Within r2SCAN+rVV10, the ligand transfer F* + Ga(NMe2)3 → NMe2* + GaF(NMe2)2, which hands NMe2 to a top Si atom (originally bonded to 3 O and 1 F) on α-cristobalite SiO2(101) with 4.9 F per nm² (1.63 nm² cell) (remark: this method missed its lab check on barriers; a lower path may exist) is found to have an activation barrier relative to the adsorbed state of 0.39 eV, a transition-state energy vs. reactants at infinite separation of -0.30 eV, an ETS − E_products(ads) of 0.43 eV and an overall barrier height with desorption, max(Ej − Ei) for state j after state i of 0.69 eV.